First-principles data

BeAlAsTe [R3m]
functional: r²SCAN
mass per unit volume: 4.33 g/cm^3
energy above the convex hull of competing phases: 18 meV/atom
cohesive energy: 3.66 eV per atom

Cu2SCl [I-42d], (101) surface
functional: r²SCAN
surface formation energy: 0.33 J m-2

Ta6Co16Si7 [Fm-3m]
functional: r²SCAN
remark: the magnetic order is undecided
net magnetization: 0.00 μB/atom

LiGaGeSi4As2 [R3m], (0001) facet
functional: r2SCAN+rVV10
surface formation energy: 0.39 J m-2

LuScSbAs [R3m]
functional: a learned potential, harmonic, on a structure that the potential relaxed and DFT didn't
frequency of the softest zone-centre optic mode with a machine-learning interatomic potential (negative when imaginary): 117 cm⁻¹
highest zone-centre mode wavenumber from an ML force field neglecting LO/TO splitting: 248 cm⁻¹
lowest vibrational wavenumber among modes that double the unit cell (machine-learned force field, negative when imaginary): 61 cm⁻¹
largest imaginary phonon frequency from a machine-learning potential (given as negative, 0 if none): 0 cm⁻¹
highest phonon wavenumber calculated with a machine-learning force field: 259 cm⁻¹
mean phonon frequency ⟨ω⟩ (MLIP): 147 cm⁻¹

Pb4MgS5 [R-3m]
functional: r2SCAN+rVV10
V/N: 24.5 Å³/atom

LiAu7 [Fm-3m], (331) surface
functional: r²SCAN
surface formation energy: 0.98 J m-2

LiGaO2 [Cm]
functional: r2SCAN, without spin-orbit coupling, averaged at 300 K, over all directions
direction-averaged hole mass: 2.49 m_e

Tc3H [R-3c], (11-23) facet
functional: r²SCAN
workfunction: 4.72 eV

CsPbO2 [C2]
functional: r²SCAN
V/N: 33.3 Å³/atom

Y2HfS5 [Pnma]
functional: r2SCAN+rVV10
formation energy from the elements: -2.21 eV per atom

NaFePtO4 [Pmc2_1]
functional: r2SCAN+U
net magnetization: 0.00 μB/atom

V2Ru4ZnSn [P4/mmm], (111) facet
functional: r²SCAN
surface formation energy: 2.48 J m-2

Sr4SiAs4 [P-43n]
functional: r2SCAN+rVV10
V/N: 28.5 Å³/atom

B-type Sc2O3 [C2/m]
functional: r²SCAN
optical dielectric constant: 4.63
lowest zone-centre optical mode frequency: 120 cm⁻¹
highest Γ-point phonon frequency including LO–TO splitting: 738 cm⁻¹
mean infrared-active phonon frequency: 228 cm⁻¹
observed: Sc2O3 (Ia-3): electronic permittivity 4 (from n squared)

BaPdCu [P-6m2]
functional: LDA
formation energy from the elements: -0.26 eV per atom